Task: estimate the DFT-HSE06 result for a (10-10)-oriented hexagonal Ti2Cu3Si surface [P6_3/mmc, #194] (12.6 Å film) (remark: doubtful: it includes the strain energy of another functional's geometry).
Answer: surface energy 1.90 J/m2